{"formula": "In5Ga3As8", "sg": "C2/m", "case": "on the lattice of In5Ga3Sb8", "xc": "GGA-PBEsol", "density of states N(E) averaged over approximately EF ± 0.4 eV [states/eV per atom]": 0.514}
{"formula": "triclinic Ta2V2CrRh", "sg": "P-1", "xc": "r2SCAN+rVV10", "density of states N(E) averaged over approximately EF ± 0.4 eV [states/eV per atom]": 0.711, "energy per atom referenced to the Amm2 atomic arrangement [meV atom⁻¹]": 27.15}
{"formula": "triclinic HfZr2S2Te3Se", "sg": "P1", "case": "Cm ordering, 31% unlike pairs", "xc": "r2SCAN+D3(BJ)", "density of states N(E) averaged over approximately EF ± 0.4 eV [states/eV per atom]": 0.159, "E − E(Cm order, 44% unlike pairs) [meV atom⁻¹]": 0.985}
{"formula": "monoclinic copper germanium selenide (Cu2GeSe3)", "sg": "Cm", "xc": "PBEsol+D3(BJ)", "density of states N(E) averaged over approximately EF ± 0.4 eV [states/eV per atom]": 0.397}
{"formula": "orthorhombic Sr4Co5Pd3Sn2Ge6", "sg": "Fmm2", "xc": "HSE", "density of states N(E) averaged over approximately EF ± 0.4 eV [states/eV per atom]": 0.328, "spin polarization near EF [%]": -1.65, "largest single-site spin moment (m_max) [μ_B]": 1.962}
{"formula": "monoclinic Au8Zn3", "sg": "C2/m", "xc": "r²SCAN", "density of states N(E) averaged over approximately EF ± 0.4 eV [states/eV per atom]": 0.248, "GH [GPa]": 29.24, "Young's modulus E in the Hill approximation [GPa]": 81.90, "ν_VRH": 0.401, "aggregate compressional wave velocity VP [km/s]": 3.307, "speed of sound (shear waves, polycrystal) [km/s]": 1.348}
{"formula": "orthorhombic Ti2Co3NiAl10", "sg": "Amm2", "case": "+0.8% uniaxial strain parallel to [010]", "xc": "GGA-PBEsol", "density of states N(E) averaged over approximately EF ± 0.4 eV [states/eV per atom]": 0.467, "E_strain [meV atom⁻¹]": 0.684, "applied uniaxial stress (σ > 0 for tension) [GPa]": 1.861}
{"formula": "monoclinic ZrTaSn2Se8", "sg": "P2/m", "xc": "MS-B86bl", "density of states N(E) averaged over approximately EF ± 0.4 eV [states/eV per atom]": 0.241}
{"formula": "rhombohedral PdAu", "sg": "R-3m", "xc": "vdW-DF-C09", "remark": "doubtful: the k-mesh, or the interpolation on it, may be too coarse", "density of states N(E) averaged over approximately EF ± 0.4 eV [states/eV per atom]": 0.872}
{"formula": "triclinic Co2PdPtNi5", "sg": "P-1", "case": "P-1 ordering, 0% unlike pairs", "xc": "r²SCAN", "density of states N(E) averaged over approximately EF ± 0.4 eV [states/eV per atom]": 0.974, "spin polarization near EF [%]": -72.62, "largest single-site spin moment (m_max) [μ_B]": 2.113, "energy per atom referenced to the Cm atomic arrangement [meV atom⁻¹]": 0.293}
{"formula": "rhombohedral Ni4CoCu3O8", "sg": "R-3m", "xc": "GGA-PBEsol", "density of states N(E) averaged over approximately EF ± 0.4 eV [states/eV per atom]": 1.003, "spin polarization near EF [%]": -3.31, "largest single-site spin moment (m_max) [μ_B]": 0.117}
{"formula": "tetragonal La5Ag2Sn", "sg": "I4/mcm", "xc": "HSE", "density of states N(E) averaged over approximately EF ± 0.4 eV [states/eV per atom]": 0.966}